1. amorphous Si₀.₆₂B₀.₃₃P₀.₀₅O₁.₈₆: r2SCAN (remark: a learned potential made the glass) ε_s 3.64
2. amorphous Ge₅₀S₃₁Te₁₉: r2SCAN (remark: a learned potential made the glass) ε_s 26.5
3. amorphous Si58Mg27B15 oxide: r2SCAN (remark: a learned potential made the glass) ε_s 5.11
4. amorphous Si₀.₄₃La₀.₂₄Nb₀.₁₉Bi₀.₁₄O₁.₉₀₅: r2SCAN (remark: a learned potential made the glass) ε_s 14.5
5. amorphous SiBMgOxNy (Si:B:Mg = 64:28:8, O:N = 74:26): r2SCAN (remark: a learned potential made the glass) ε_s 5.15
6. amorphous Ge₂₈S₄₀Te₃₂: r2SCAN (remark: a learned potential made the glass) ε_s 12.3
7. amorphous Si95Al5 oxynitride with 20% N: r2SCAN (remark: a learned potential made the glass) ε_s 5.15
8. amorphous Ge28Se72: r2SCAN (remark: a learned potential made the glass) ε_s 8.10
9. non-crystalline 43.4SiO₂–42.3MgO–14.3Al₂O₃ (mol%): r2SCAN (remark: a learned potential made the glass) ε_s 6.86
10. amorphous Si54K30B16 oxide: r2SCAN (remark: a learned potential made the glass) ε_s 6.01
11. amorphous Hf₀.₄₆Ta₀.₃₈Lu₀.₁₆O₂.₁₁: r2SCAN (remark: a learned potential made the glass) ε_s 17.4
12. amorphous Al70Si30 oxynitride with 45% N: r2SCAN (remark: a learned potential made the glass) ε_s 8.79
13. amorphous Ta₀.₈₆Si₀.₁₄O₂.₄₃: r2SCAN (remark: a learned potential made the glass) ε_s 15.8
14. amorphous Ta₀.₅Ti₀.₄₃Nb₀.₀₇O₂.₂₈₅: r2SCAN (remark: a learned potential made the glass) ε_s 22.1
15. amorphous Sb₁₅Se₆₀Si₂₅: r2SCAN (remark: a learned potential made the glass) ε_s 9.43
16. amorphous Ag₁₆S₅₈Si₂₆: r2SCAN (remark: a learned potential made the glass) ε_s 8.95
17. amorphous SiLaOxNy (Si:La = 78:22, O:N = 84:16): r2SCAN (remark: a learned potential made the glass) ε_s 8.48
18. amorphous Se₀.₅Sb₀.₄Te₀.₁: r2SCAN (remark: a learned potential made the glass) ε_s 33.9
19. amorphous Ga₀.₅₄Ge₀.₂₆W₀.₂O₁.₉₃: r2SCAN (remark: a learned potential made the glass) ε_s 9.04
20. amorphous Zn69W20In6Ga5 oxide: r2SCAN (remark: a learned potential made the glass) ε_s 13.9
21. amorphous SiAlOxNy (Si:Al = 91:9, O:N = 10:90): r2SCAN (remark: a learned potential made the glass) ε_s 8.96
22. amorphous Hf₀.₅Lu₀.₅O₁.₇₅: r2SCAN (remark: a learned potential made the glass) ε_s 15.0
23. amorphous Al50Si50 oxynitride with 40% N: r2SCAN (remark: a learned potential made the glass) ε_s 8.29
24. amorphous Si₀.₈₃C₀.₁₂N₀.₀₅ (mass density 2.417 g cm⁻³): r2SCAN (remark: a learned potential made the glass) ε_s 15.0
25. amorphous Si79B21 oxynitride with 40% N: r2SCAN (remark: a learned potential made the glass) ε_s 5.64
26. amorphous Zn44Si30W20Sn6 oxide: r2SCAN (remark: a learned potential made the glass) ε_s 9.25
27. amorphous HfSiOxNy (Hf:Si = 78:22, O:N = 50:50): r2SCAN (remark: a learned potential made the glass) ε_s 19.6
28. amorphous AlSiYOxNy (Al:Si:Y = 48:27:25, O:N = 80:20): r2SCAN (remark: a learned potential made the glass) ε_s 10.7
29. amorphous Ge₄₇Se₅₃: r2SCAN (remark: a learned potential made the glass) ε_s 20.2
30. amorphous Zn35Si30W20Sn15 oxide: r2SCAN (remark: a learned potential made the glass) ε_s 8.90
31. amorphous B₀.₅₂Si₀.₄₈O₁.₇₄: r2SCAN (remark: a learned potential made the glass) ε_s 3.67
32. amorphous Si90Mg10 oxynitride with 20% N: r2SCAN (remark: a learned potential made the glass) ε_s 5.10